Computed values

r²SCAN+rVV10 run on clean Si(001)-2x1 with its in-plane lattice constant changed by +3.0%, reaction BH3(g) → BH2* + H* (dissociative adsorption) at the two atoms of one dimer (bare Si and bare Si), 2.51 nm² cell finished: difference in zero-point energy between the transition state and the adsorbed state = -0.04 eV, ZPE(TS) − ZPE(separated reactants) = 0.06 eV, ZPE contribution to the adsorption energy of the precursor state before reaction = 0.10 eV, change in the product's energy relative to the separated reactants on including ZPE = 0.07 eV
r²SCAN run on near-interface Si dangling bond (back bonds: 2 N, 1 O) in Si4O5N2 on Si(001), 4.1 Å into the amorphous Si4O5N2 from interface 1 (remark: one site in one model; the same calculation in HSE06 missed its lab check) finished: effective Hubbard correlation energy U of the defect at charge 0 = 1.53 eV
rev-vdW-DF2 run on Q³ α-cristobalite SiO2(101) surface (4.9 SiOH nm⁻²), band of the N-H stretch of NH bonded to Hf and N (one mode per cell) at the reacting site after the step O-HfCl3* + N2H4 → O-HfCl2(NHNH2)* + HCl (earlier: HfCl4 binds at O-H and loses Cl as HCl), 1.6 nm² cell (remark: such values missed their lab check in r2SCAN+rVV10; the product may have lower forms) finished: harmonic frequency ω = 3379 cm⁻¹
r²SCAN run on amorphous phase of InGaZnO4 (270 K/ps quench), Zn atom (neighbours O at 1.89, 1.91, 1.93 and 2.08 Å; nearest metal Ga at 2.78 Å; 4.06 Å from the defect) at an O vacancy (charge +1; the missing O was bonded to 2 In and 1 Ga; nearest metals Ga at 1.8 Å, In at 2.0 Å, In at 2.5 Å, Ga at 3.5 Å and In at 3.5 Å) (remark: a learned potential made the glass; this form is never the stable one in HSE06) finished: local s spin magnetization inside the PAW sphere = 0.002 electrons, p-projected spin density integrated over the atomic PAW sphere = 0.003 electrons, d component of the site-projected spin magnetisation (PAW sphere) = 0.002 electrons
PBEsol run on β-Si3N4(0001) functionalized with NH2 at 6.0/nm² and NH at 6.0/nm², band of the bend of NH bonded to two Si (one mode per cell) at the reacting site before the step N-H* + SiH3(NiPr2) → N-SiH3* + HNiPr2, 1.5 nm² cell (remark: such values missed their lab check in r2SCAN+rVV10) finished: harmonic frequency ω = 1187 cm⁻¹
r²SCAN ΔSCF on r²SCAN+rVV10 geometries run on amorphous Al2O3 with 7.2 OH per nm², Hf atom (in C12H33HfN4; bonded to 4 N, and to O of the surface) of reacted Hf(NEtMe)4 (turned into C12H33HfN4 (with H from the slab, on O)), coverage 0.45 per nm² (remark: not checked against measurements; one small patch, and a learned potential made the glass; the surface is metastable, as it has a lower form; other products may be lower; less sure for a transition metal in a compound) finished: Hf 4f7/2 binding energy shift relative to Hf bonded to 4 N in gas-phase Hf(NEtMe)4 = 0.63 eV, initial-state part of the Hf 4f7/2 shift (relative to Hf bonded to 4 N in gaseous Hf(NEtMe)4) = 1.17 eV, final-state (screening) part of the Hf 4f7/2 shift (relative to Hf bonded to 4 N in gaseous Hf(NEtMe)4) = -0.54 eV
ωB97M-V//ωB97X-D3(BJ) run on gaseous Hf(SiCl3)Cl3, name: trichloro(trichlorosilyl)hafnium finished: energy change of the cation on relaxation from the neutral geometry (with rearrangement) = -1.30 eV, negative-ion energy change on relaxing from the neutral's geometry = -0.49 eV
r²SCAN ΔSCF on r²SCAN+rVV10 geometries run on Ru(0001) slab with an ordered (2×2) overlayer of O adatoms in threefold hcp positions (¼ monolayer), C atom (in C2H5Zn; bonded to 2 H, C and Zn) of the adsorbed product of the step ZnEt2 → ZnEt* + Et*, coverage 0.99 per nm² (remark: not checked against measurements; the product may have lower forms) finished: core-level C 1s binding-energy shift (relative to C bonded to 2 H, C and Zn in gaseous ZnEt2, after adding the adsorbate-free surface's work function) = -1.08 eV, initial-state part of the C 1s shift (relative to C bonded to 2 H, C and Zn in gaseous ZnEt2, after adding the adsorbate-free surface's work function) = 0.92 eV, final-state (screening) part of the C 1s shift (relative to C bonded to 2 H, C and Zn in gaseous ZnEt2, after adding the adsorbate-free surface's work function) = -2.00 eV
harmonic transition-state theory on optB88-vdW//rev-vdW-DF2 run on the reaction C2H6* → C2H5* + H* on Al-terminated γ-TiAl(110) (remark: the same calculation in rev-vdW-DF2 missed its lab check on barriers; a lower minimum than the products' lies just after the saddle) finished: log10 of the reverse rate constant in s⁻¹ at 300 °C, per site at unit coverages = 1.3
transition-state theory with Eckart tunneling on PW6B95-D3(BJ)//ωB97X-D3(BJ) run on gas-phase protolysis MoOCl4 + CH3CH(CH3)OH → MoO(CH3CH(CH3)O)Cl3 + HCl (remark: the same calculation in ωB97M-V missed its lab check on rates) finished: log10 of the high-pressure-limit rate constant (cm³ molecule⁻¹ s⁻¹) at 100 °C = -15.6, log10 of the high-pressure-limit rate constant (cm³ molecule⁻¹ s⁻¹) at 200 °C = -15.5, log10 of the high-pressure-limit rate constant (cm³ molecule⁻¹ s⁻¹) at 300 °C = -15.5, log10 of the high-pressure-limit rate constant (cm³ molecule⁻¹ s⁻¹) at 400 °C = -15.4
harmonic transition-state theory on optB88-vdW//rev-vdW-DF2 run on CCHCHCHCHO* + O* → CCHCHCHCO* + OH* on Ni(111) (remark: the same calculation in rev-vdW-DF2 missed its lab check on barriers) finished: common logarithm of the rate constant of the forward reaction in s⁻¹ per site, at 200 °C and unit coverages = -1.3, common logarithm of the rate constant of the forward reaction in s⁻¹ per site, at 300 °C and unit coverages = 1.3, common logarithm of the rate constant of the forward reaction in s⁻¹ per site, at 400 °C and unit coverages = 3.2, log10 of the reverse rate constant in s⁻¹ at 300 °C, per site at unit coverages = 0.4
PBE0-D3(BJ)//ωB97X-D3(BJ) run on the gas-phase dissociative ionization e⁻ + MoH(CO)3 → MoH(CO)2 + CO⁺ + 2 e⁻ (remark: not checked against measurements) finished: thermodynamic threshold energy at 0 K = 15.63 eV
transition-state theory on r²SCAN on r²SCAN+rVV10 geometries run on vitreous TiO2, one H2 molecule (remark: not checked against measurements; a learned potential made the glass; for the intact gas, which may also react with the glass; uncertain by an order of magnitude or more; a real film may be far more permeable; in some cells a lower path may be missing) finished: log10 of the permeability coefficient in mol/(m·s·Pa) at infinite dilution and 25 °C, median over 5 simulation cells = -42.4, log10 of the permeability coefficient in mol/(m·s·Pa) at infinite dilution and 200 °C, median over 5 simulation cells = -31.8, log10 of the permeability coefficient in mol/(m·s·Pa) at infinite dilution and 400 °C, median over 5 simulation cells = -26.4
PW6B95-D3(BJ)//ωB97X-D3(BJ) run on the gas-phase silylation Al(CH3CH(CH3)O)(CH3)2 + Si2H6 → Al(SiH3)(CH3)2 + SiH3OCH(CH3)2 (remark: not checked against measurements; the saddle lies below the separated products) finished: 298 K activation enthalpy for the singlet channel measured from the separated-reactant asymptote = 29.5 kJ mol⁻¹
r²SCAN+rVV10 run on tungstenite (tungsten(IV) sulfide) (P63/mmc, No. 194), interstitial Ti atom finished: nearest-neighbour Ti–S distance, charge state 0 = 2.46 angstrom
r²SCAN+rVV10 run on NiCl2(10-14) slab with one more NiCl2 unit, reaction Ni* + 2 Cl* + pyridine(g) → NiCl2(py)(g) (py = pyridine) at the added Ni atom (originally bonded to 4 Cl), 1.44 nm² cell (remark: not checked against measurements) finished: overall reaction energy per removed atom = 0.00 eV
ωB97X-D3(BJ) run on gaseous V(SiH3)(OH)Cl3 (remark: a species has a lower, rearranged form) finished: electric dipole magnitude = 2.41 D
HSE06 ΔSCF run on amorphous ZrO2 on amorphous Al2O3, O atom (bonded to 1 H at 1.00 Å and 2 Al at 1.80 to 1.82 Å; bonded to the added H; 2.9 Å into the amorphous Al2O3 from the interface) at interstitial H (charge +1; 2.2 Å into the amorphous Al2O3 from the interface) in a stack (remark: atoms' shifts narrowly missed their lab check; one small model of the interface; includes a wider rearrangement of the stack) finished: O 1s chemical shift relative to the same atom in the absence of the defect = 1.98 eV
r²SCAN-D4//ωB97X-D3(BJ) run on gas-phase dissociative electron attachment e⁻ + InF3(PMe3) → InF2(PMe3) + F⁻ (remark: not checked against measurements) finished: thermodynamic threshold energy at 0 K = 1.46 eV
scalar-relativistic r²SCAN run on an isolated pair of neutral He and Y atoms, lowest electronic state found, positive if the Y end is positive finished: electric dipole moment at an internuclear distance of 0.7 Å = 1.28 D, electric dipole moment at an internuclear distance of 0.8 Å = 1.72 D, electric dipole moment at an internuclear distance of 0.9 Å = 1.97 D, electric dipole moment at an internuclear distance of 1 Å = 2.01 D, electric dipole moment at an internuclear distance of 1.1 Å = 1.56 D, electric dipole moment at an internuclear distance of 1.2 Å = 1.06 D
scalar-relativistic r²SCAN run on free pair of neutral neon atoms, lowest electronic state found, classical scattering by the repulsive part of the potential, by centre-of-mass energy (remark: this method missed its lab check on noble gases' repulsion below 80 eV) finished: diffusion cross-section Q⁽¹⁾ at E = 100 eV = 2.05 Å², diffusion cross-section Q⁽¹⁾ at E = 300 eV = 0.955 Å², diffusion cross-section Q⁽¹⁾ at E = 1000 eV = 0.412 Å², diffusion cross-section Q⁽¹⁾ at E = 3000 eV = 0.158 Å²
CCSD(T)//ωB97X-D3(BJ) run on gas-phase dissociative electron attachment e⁻ + BMe(OiPr) → BMe + OiPr⁻ (remark: not checked against measurements) finished: thermodynamic threshold energy at 0 K = 2.86 eV
optB88-vdW on rev-vdW-DF2 geometries run on bare Mo(110), ordered monolayer of the sulfonic acid C18H38O3S (R-SO3H → RSO3* + ½ H2, R = octadecyl) (remark: not checked against measurements; a small difference, which magnifies errors) finished: reaction energy per additional molecule as coverage goes from 3.58 to 4.09 nm⁻² (negative if favourable) = -4.7 eV, reaction energy per additional molecule as coverage goes from 4.09 to 4.77 nm⁻² (negative if favourable) = -5.1 eV
rev-vdW-DF2//r²SCAN+rVV10 run on clean Si(001)-(2×1), reaction SnH4(g) → SnH3* + H* (dissociative adsorption) at neighbouring atoms of two dimers in one row (bare Ge and bare Ge), 2.36 nm² cell (remark: not checked against measurements) finished: E_ads of the unreacted molecule (negative = bound) = -0.49 eV